diffusion of O along the fcc Ir Σ5 (210)[001] symmetric tilt GB by DFT-PBEsol (remark: the same calculation in r2SCAN missed its lab check) → energy of the substitutional O above the most stable state of O there 0.33 eV, energy of the interstitial O above the most stable state of O there 0.00 eV
amorphous Ga-Zn oxide (Ga:Zn = 1:1), O atom (neighbours Ga at 1.86 Å (which has 4 O), Ga at 1.88 Å (4 O), Ga at 1.99 Å (5 O)), defect-free, quenched sample 6 by r2SCAN ΔSCF (remark: not checked against measurements; a learned potential made the glass) → core-level O 1s binding-energy shift (relative to its element's mean in the defect-free film) 0.26 eV
a-Ga-Zn-O (cation ratio Ga:Zn = 1:2), Zn atom (bonded to 4 O; 3.24 Å from the defect) at an O vacancy with one H 4.0 Å away (charge -1; as H on metal; the missing O was bonded to 1 Ga and 2 Zn; the metals nearest to the vacant site are Zn at 1.4 Å, Zn at 1.7 Å, Ga at 2.1 Å, Ga at 3.1 Å and Zn at 3.2 Å) by DFT (r2SCAN) (remark: such values missed their lab check; a learned potential made the glass; metals trap two of the electrons, and in HSE06 such forms are almost never as stable as charge +1) → quadrupole coupling C_Q of ⁶⁷Zn -21.7 MHz, field-gradient asymmetry η 0.80
(101)-oriented α-cristobalite SiO2 with 2.4 O–TMS and 2.4 OH surface groups per 100 Å², band of the symmetric C-H stretch of CH3 bonded to Si (3 modes per cell) at the reacting site before the step O-H* + HfCl4 → O-HfCl3* + HCl, cell area 1.6 nm² by rev-vdW-DF2 (remark: not checked against measurements; one of several forms of this termination) → infrared intensity (per cell, field normal to the surface) 4.8 km/mol
monoclinic hafnia (P2_1/c, no. 14), La_Hf–Sn_Hf complex, energetically preferred configuration in each charge state by DFT (r2SCAN) (remark: not checked against measurements) → relaxation volume (charge -1, Fermi level at the valence band top) 16.5 Å³, relaxation volume (charge -1, Fermi level at the conduction band bottom) 15.7 Å³, slope of the formation energy with tensile biaxial strain in the (001) plane (charge -1, Fermi level at the valence band top) -250 meV/%, slope of the formation energy with tensile strain under uniaxial stress along [100] (charge -1, Fermi level at the valence band top) -133 meV/%
reaction 2 WOCl4(g) + B2H6(g) → W(s) + WO2Cl2(g) + 2 BCl3(g) + 3 H2(g) by ωB97M-V with measured sublimation enthalpies (remark: this method missed its lab check) → reaction enthalpy at 298 K -2.40 eV
gaseous AsCl2(NiPr2), name: dichloro(diisopropylamino)arsine by binary-encounter-Bethe (BEB) theory on Hartree-Fock orbitals with an ωB97M-V threshold (remark: not checked against measurements) → electron-impact ionization rate coefficient (Maxwellian electrons, kT = 2 eV) 5.5e-16 m³/s, electron-impact ionization rate coefficient (Maxwellian electrons, kT = 3 eV) 4.6e-15 m³/s, electron-impact ionization rate coefficient (Maxwellian electrons, kT = 5 eV) 3.2e-14 m³/s, electron-impact ionization rate coefficient (Maxwellian electrons, kT = 10 eV) 1.8e-13 m³/s
Ge substituting for Rh at the Σ3 (111)[1-10] symmetric tilt grain boundary in RhAl with the CsCl structure, area per solute atom of 0.61 nm² by DFT-PBEsol (remark: not checked against measurements; the fracture surfaces are metastable) → Rice-Wang change in the work of separation per solute atom (negative if embrittling) (solute at its most stable site on either fracture surface) -1.57 eV
Zr2Al2O7 (amorphous), reaction Zr-O + H2 → Zr-H + H-O of one molecule with one Zr-O bond, at a 2.21 Å Zr–O bond taken as representative, attacked Zr coordinated to 7 O, leaving O to 2 Al and 1 Zr at angles of 97° and 139° to the bond, IS with the molecule adjacent by r2SCAN+rVV10 (remark: a learned potential made the glass) → distance from the attacked Zr to the leaving O 2.22 Å, distance from the attacked Zr to the molecule's attacking H 3.18 Å, distance from the molecule's attacking H to the transferred H 0.75 Å, distance from the leaving O to the transferred H 2.59 Å
clean (111) surface of rhodium, Cl atom (bonded to 3 Rh of the surface) of the adsorbed product of the step TaCl5 → TaCl4* + Cl*, surface coverage 1.01 nm⁻² by r2SCAN ΔSCF on r2SCAN+rVV10 geometries (remark: not checked against measurements; the product may have lower forms) → core-level Cl 2p3/2 binding-energy shift (relative to Cl bonded to Ta in gaseous TaCl5, a mean over 5 such atoms, after adding the adsorbate-free surface's work function) -2.31 eV, initial-state part of the Cl 2p3/2 shift (relative to Cl bonded to Ta in gaseous TaCl5, a mean over 5 such atoms, after adding the adsorbate-free surface's work function) 0.60 eV, final-state (screening) part of the Cl 2p3/2 shift (relative to Cl bonded to Ta in gaseous TaCl5, a mean over 5 such atoms, after adding the adsorbate-free surface's work function) -2.91 eV
amorphous In-Ga-Zn oxide (In:Ga:Zn = 2:3:1), Zn atom (bonded to 3 O at 1.83 to 1.94 Å), defect-free, quenched sample 6 by HSE06 on r2SCAN geometries (remark: such values missed their lab check; a learned potential made the glass) → quadrupole coupling C_Q of ⁶⁷Zn 57.9 MHz
a-In-Zn-O (cation ratio In:Zn = 1:3), Zn atom (with a share of the trapped electrons; neighbours O at 1.93 and 1.97 Å; nearest metal Zn at 2.37 Å; 1.53 Å from the defect) at an O vacancy with one H 3.2 Å away (charge -1; as H on metal; the missing O was bonded to 4 Zn; the metals nearest to the vacant site are Zn at 1.5 Å, Zn at 1.6 Å, Zn at 2.0 Å, Zn at 2.7 Å and Zn at 3.2 Å) by HSE06 ΔSCF on r2SCAN geometries (remark: not checked against measurements; a learned potential made the glass; it may ionize in a larger cell; metals trap two of the electrons, and in HSE06 such forms are almost never as stable as charge +1; without the cell's charged background, about 0.2 eV higher per unit of positive charge) → core-level Zn 2p binding-energy shift (relative to its element's mean in the defect-free film) 0.17 eV
Al2SbAs (P-4m2), Rh on Al's site, an ordered alloy by r2SCAN+rVV10 with HSE06 band edges (remark: such peaks were too low in GaN) → emission peak if radiative (electron capture at charge +1) 0.85 eV
oxygen vacancy near the GeO2/Ge(001) interface, 5.1 Å into the amorphous GeO2 from interface 2, total charge 0, reaction: Ge-Ge + H2O → Ge-OH + H-Ge by HISS (remark: one path at one site in one model; may include a change elsewhere in the stack; not checked against measurements) → forward barrier 0.72 eV, reverse barrier 1.69 eV, reaction energy (final less initial state) -0.97 eV
the reaction SiH2Cl2* → SiHCl2* + H* on Co/Si-terminated CoSi(100) precovered with 13.7 Si per nm², 1.17 nm² cell by harmonic transition-state theory on optB88-vdW//rev-vdW-DF2 (remark: the same calculation in rev-vdW-DF2 missed its lab check on clean surfaces' barriers) → log10 of the forward rate constant in s⁻¹ (200 °C) 7.3, log10 of the forward rate constant in s⁻¹ (300 °C) 8.2, log10 of the forward rate constant in s⁻¹ (400 °C) 8.8, log10 of the backward rate constant in s⁻¹ (300 °C, per site at unit coverages) 0.0, log10 of the reaction probability per collision from the gas (300 °C) -3.5
clean In2O3(111) (bixbyite, space group Ia-3), surface O atom (bonded to N of the adsorbate; 1.7 Å above the adsorbate-free surface's top heavy atom) beside reacted NF3 (split into NO (with O from the slab, on O) and 3 × F (on In)), surface coverage 0.56 nm⁻² by r2SCAN ΔSCF on r2SCAN+rVV10 geometries (remark: its lab check passed, but had no case like this; other products may be lower) → initial-state part of the O 1s shift (relative to the substrate's own line) 2.96 eV
amorphous In-Ga-Zn oxide (In:Ga:Zn = 3:2:1), In atom (with a share of the trapped electrons; neighbours O at 2.19, 2.20, 2.25, 2.33 and 2.50 Å; nearest metal In at 2.95 Å; 2.49 Å from the defect) at an O vacancy holding one H (charge -1; as H on metal; the missing O was bonded to 1 In, 1 Ga and 1 Zn; nearest metals In at 1.9 Å, Ga at 2.0 Å, Zn at 2.4 Å, In at 2.5 Å and Ga at 3.0 Å) by DFT (r2SCAN) (remark: not checked against measurements; a learned potential made the glass; it may ionize in a larger cell; metals trap two of the electrons, and in HSE06 such forms are almost never as stable as charge +1; includes a lasting rearrangement of the glass; without the cell's charged background, about 0.2 eV higher per unit of positive charge; with the core hole its sign may differ) → initial-state In 1s binding-energy shift (relative to its element's mean in the defect-free film) 0.33 eV, initial-state In 1s binding-energy shift (relative to the same atom without the defect) -0.01 eV
gaseous Co(EtCp)F, name: (ethylcyclopentadienyl)fluorocobalt by G0W0@ωB97X-D3(BJ)//ωB97X-D3(BJ) (remark: not checked against measurements) → binding energy of occupied level 31 (counted from the highest, with levels of like energy grouped) 15.6 eV, binding energy of occupied level 32 (counted from the highest, with levels of like energy grouped) 17.2 eV, binding energy of occupied level 33 (counted from the highest, with levels of like energy grouped) 18.1 eV, binding energy of occupied level 34 (counted from the highest, with levels of like energy grouped) 18.5 eV, binding energy of occupied level 35 (counted from the highest, with levels of like energy grouped) 20.7 eV, binding energy of occupied level 36 (counted from the highest, with levels of like energy grouped) 22.8 eV
monoclinic zirconium dioxide, Mg_Zr–Y_Zr complex, energetically preferred configuration in each charge state by DD-r2SCAN (remark: not checked against measurements) → relaxation volume (charge 0) 7.4 Å³
NbCl5⁻ formation through loss of neutral AsH3 in DEA to gaseous NbCl5(AsH3) by CCSD(T)//ωB97X-D3(BJ) (remark: not checked against measurements) → thermochemical threshold energy at 0 K -2.79 eV
monoclinic arsenic selenide, Bi_Se, 4e Wyckoff site, 2 As neighbours, mean distance 2.45 Å by r2SCAN+rVV10 with HSE06 band edges (remark: spin-orbit coupling matters here, and is left out; this method missed its lab check) → transition level above valence band (+1/0) 0.59 eV, transition level below conduction band (+1/0) 1.41 eV, transition level above valence band (0/-1) 1.10 eV, transition level below conduction band (0/-1) 0.90 eV
β-Si3N4(0001) surface with 6.0 OH/nm² and 6.0 NH/nm², ordered monolayer of the silanetriol C11H27NO3Si (O-H* + R-Si(OH)3 → O-Si(OH)2R* + H2O, R = 11-aminoundecyl), surface density 2 molecules per nm², 1 in each cell by rev-vdW-DF2 (remark: this kind of calculation missed its lab check; such tilts were far too large; the silanes aren't cross-linked) → tilt of the tails from the surface normal 70 degrees
interstitial F in an amorphous HfO2/amorphous SiO2 stack between TiN(001) electrodes with 1.7 extra O per nm², 2.0 Å from the electrode's outer plane at interface 2 (with the amorphous SiO2), 8.6×10¹³ per cm² by DFT (r2SCAN) (remark: one site in one model; only its sign was checked against measurements) → shift of the electron barrier (positive if the effective work function rises) 0.11 eV
amorphous In-Ga-Zn-O (In:Ga:Zn = 2:1:1), Zn atom (bonded to 3 O; to 4 O without the defect; 2.38 Å from the defect) at an O vacancy (charge 0; the missing O was bonded to 1 In, 2 Ga and 1 Zn; nearest metals Ga at 1.6 Å, Ga at 1.6 Å, In at 2.2 Å, Zn at 2.4 Å and In at 3.7 Å) by DFT (r2SCAN) (remark: not checked against measurements; a learned potential made the glass; with the core hole its sign may differ) → initial-state Zn 1s binding-energy shift (relative to its element's mean in the defect-free film) 0.78 eV, initial-state Zn 1s binding-energy shift (relative to the same atom without the defect) 0.45 eV
1H-MoS2 monolayer (free-standing) with two nearest-possible S vacancies on opposite faces, plus one Br atom by transition-state theory on HSE06-D3(BJ) on r2SCAN+rVV10 geometries (remark: not checked against measurements; bonds of the sheet break open; new bonds form within the sheet; the atom probably desorbs more easily than it passes; rough, by a factor of ten or more; no tunnelling) → log10 of the rate of crossing the barrier through the sheet in s⁻¹ (from where it lands, 25 °C) -46.6, log10 of the rate of crossing the barrier through the sheet in s⁻¹ (from where it lands, 400 °C) -13.7
the gas-phase abstraction Cu(acac)2 + Cl → Cu(CH3C(O)CHC(CH2)O)(acac) + HCl, acac: acetylacetonate by PBE0-D3(BJ)//ωB97X-D3(BJ) (remark: the same calculation in ωB97M-V missed its lab check on activation energies) → activation enthalpy at 298 K (from separated reactants, triplet path) -36.4 kJ/mol
molybdenum phosphide (MoP) (P-6m2, no. 187), iron hopping between interstitial positions by PBEsol on r2SCAN geometries → magnetic moment of Fe (in the lowest state) 0 μB
InGaZnO4 (amorphous), reaction In-O + HBr → In-Br + H-O of one molecule with one In-O bond, single 2.09 Å bond chosen for low ETS, 5 O around the attacked In, 1 Zn and 2 In around the leaving O, whose other bonds make 93° and 132° with this one by r2SCAN+rVV10 (remark: this method missed its lab check on reaction energies; a learned potential made the glass; other bonds change too; the search is unsure in glasses with a metal; the molecule falls apart with no barrier; includes a lasting rearrangement of the glass) → free energy of reaction (each gas at 1 bar, 25 °C) 0.25 eV, free energy of reaction (each gas at 1 bar, 400 °C) 0.86 eV, free energy of reaction (each gas at 1 bar, 900 °C) 1.64 eV
an O vacancy with added 2 F near the interface of Al2O3 on Al0.25Ga0.75N(0001), 0.8 Å into the amorphous Al2O3 from interface 1, the Ga face, (0001), of Al0.25Ga0.75N against Al2O3 by DFT (r2SCAN) (remark: one site in one model; a nearby site is lower; a lower state of another sort isn't counted; a lower structure may be missing; not checked against measurements) → binding energy (positive if bound) relative to 2 free F atoms (Fermi level at the VBM of Al0.25Ga0.75N) 7.06 eV, binding energy (positive if bound) relative to 2 free F atoms (Fermi level at mid-gap of Al0.25Ga0.75N) 9.95 eV
AlN(0001) with 3/4 ML of F (1 ML = one per top-layer Al atom), surface Al atom (bonded to 3 N and F; 1.8 Å below the adsorbate-free surface's top heavy atom) beside intact adsorbed CO, surface coverage 1.00 nm⁻² by r2SCAN ΔSCF on r2SCAN+rVV10 geometries (remark: its lab check passed, but had no case like this; the slab has an unscreened polarization field; the slab's own field lowers the top's lines by roughly 0.55 eV against the substrate's; its calibration, in a metal, may not carry over; a bond of the surface opens) → core-level Al 2p3/2 binding energy (from the vacuum level of the adsorbate-free surface, calibrated to one measured line) 81.08 eV
unfunctionalized (10-10) face of ZnO in the wurtzite structure, O atom (in C5H7O2; bonded to C, and to Zn of the surface; one of 2 alike) of reacted acetylacetone (enol) (split into C5H7O2 (on Zn) and H (on O)), surface coverage 0.75 nm⁻² by PBEsol ΔSCF on r2SCAN+rVV10 geometries (remark: other products may be lower) → core-level O 1s binding energy (from the vacuum level of the adsorbate-free surface, calibrated to one measured line) 536.92 eV, core-level O 1s binding-energy shift (relative to the substrate's own line) 1.31 eV
product complex of the gas-phase ligand exchange Ru(C2H5)Cp(CO)2 + BCl3 → RuCpCl(CO)2 + BCl2CH2CH3, singlet state by PBE0-D3(BJ)//ωB97X-D3(BJ) (remark: not checked against measurements) → enthalpy at 298 K relative to the separated reactants -63.4 kJ/mol